DFT results

According to r2SCAN, a La3Gd5O12(0 1 1) slab [I2_12_12_1, #24] (GdO2-terminated, with O and 2 La beneath and, on the other side, GdO2-terminated, with LaGdO2 beneath) has a mean specific surface energy of 1.08 J m⁻², an E − E_VBM of occupied surface states of 0.22 eV, a lowest empty surface level below the bottom of the conduction band of 0.59 eV and a tensile surface stress averaged over both faces and all in-plane directions of 0.3 N/m.